Computed values

Formula  Space group  System  Theory  Net moment [μB/atom]
schafarzikite-type CoSb₂O₄  -  -  PBE  0.43
Fe₃Ga  Fm3̄m, No. 225  with the lattice vectors of Fe₃Si  RPBE  1.46
AgCuMn₂As₂  Pm, No. 6  uniaxial strain ε = +0.75% along [100]  LDA  0.00
IrCo₃  Pm3̄m, No. 221  -  r2SCAN  1.74